Computed values

Calculations on the (100) surface of TiS in I41md (11.2 Å film) with DFT-PBEsol yield a CBM depth below vacuum of 4.4 eV. Calculations on the (11-20) surface of InGa2AlP4 in P3m1 (5.9 Å film) with HISS yield a CBM depth below vacuum of 4.3 eV. With DFT-r2SCAN, we obtain for the (11-20) surface of NaYSSe in R3m (8.0 Å film) a CBM depth below vacuum of 2.5 eV. Calculations on the (11-20) surface of Mg4SeTe3 in R3m (4.5 Å film) with PBEsol+D3(BJ) yield a CBM depth below vacuum of 2.9 eV. Calculations on InGa2B2Sb5 (11-20) in R3m, no. 160 (6.1 Å thick film) with DFT-r2SCAN yield a CBM depth below vacuum of 4.2 eV. Calculations on In3GaPAs3 (010) in Cm, no. 8 (8.4 Å thick film) with PBEsol+D3 yield a CBM depth below vacuum of 3.9 eV. Calculations on a neutral missing O atom (site 4 of 6) in a sheet of HBiSe2O6 (30 atoms per supercell) with r2SCAN+D3(BJ) (remark: doubtful) yield a CBM depth below vacuum of 2.4 eV. Calculations on the (100) surface of CoPSe in P21/c (11.1 Å film) with BEEF-vdW yield a CBM depth below vacuum of 4.9 eV. With DFT-r2SCAN, we obtain for RhSbO4 (010) in P2_1/c, no. 14 (9.2 Å thick film) a CBM depth below vacuum of 5.7 eV. With DFT-HSE06, we obtain for a film with its surfaces parallel to the (11-20) planes of MgCuAs (about 8 Å thick, orientation given in the ordered crystal's axes, with mercury in place of the outermost magnesium) a CBM depth below vacuum of 4.3 eV. Calculations on the (001) surface of BaTeS3 in Pnma (16.5 Å film) with DFT-HSE06 yield a CBM depth below vacuum of 2.6 eV. With DFT-r2SCAN, we obtain for the (11-20) surface of BaAgP in P63/mmc (4.4 Å film) a CBM depth below vacuum of 2.2 eV. Calculations on monoclinic ZrO2 (110) (7.3 Å thick film) with DFT-HSE06 yield a CBM depth below vacuum of 1.6 eV. Measurements on ZrO2 (phase not stated) find an electron affinity of 2.4 eV. Calculations on Mg2CdZnO4 (100) in I-42m, no. 121 (9.4 Å thick film) with DFT (LDA) yield a CBM depth below vacuum of 6.2 eV. With N12, we obtain for the (100) surface of Mg2HgZnSe4 in I-42m (14.8 Å film) a CBM depth below vacuum of 4.0 eV. Calculations on a sheet of ScSbSe2Te in Cm (1 layer) with r2SCAN+D3(BJ) (remark: doubtful) yield a CBM depth below vacuum of 3.8 eV.